DFT results

With r2SCAN, we obtain for FePt5Ga2 [Cmmm] a shear modulus of 79 GPa and a Young's modulus of 211 GPa.
With r2SCAN, we obtain for the (0001) surface of U2Co3Si [P63/mmc] a γ_surf of 2.16 J m⁻².